First-principles data

B2 CoFe, (001)-plane biaxial strain: -3.6% by PBE => net moment 2.23 μB/atom; vs experiment: unstrained CoFe (CuZn type, Pm-3m): saturation moment per atom = 2.35 μB (0 K, ordered state)
B1 KI, pressure: 4 GPa by GW (G0W0 from PBE) => calculated smallest direct gap 6.388 eV; vs experiment: KI (B1 (NaCl-type), Fm-3m) at ambient pressure: band gap = 6.2 eV
MnGeO4 [Cmmm, No. 65] by PET-OMat-S (machine-learned potential) (remark: not the ground state; without LO-TO splitting) => top optical phonon 757 cm-1
hafnium titanium oxide (HfTi3O8) [C2/m, No. 12] by GFN1-xTB (tight binding) => hole mass (harmonic mean over directions) 0.845 m_e
graphane (CH) [P-3m1, No. 164], under +3% shear between [11-20] and [1-100] by PBE+D3(BJ) => mean distance to the nearest neighbour 1.109 Å, shortest distance from C to its first shell of neighbours 1.109 Å, longest distance from C to its first shell of neighbours 1.109 Å
GeSe, atomically thin sheet, +1.2% uniaxial strain along the shortest lattice vector by PBEsol => ionization energy 4.37 eV
platinum copper nickel silicide (PtCu2NiSi4) [Pm, No. 6] by PBEsol => density of states within about 0.2 eV of the Fermi level 0.343 states/eV per atom
Cd3ZnS2Se2 [Cm, No. 8] by PBEsol => hole mass (harmonic mean over directions) 0.250 m_e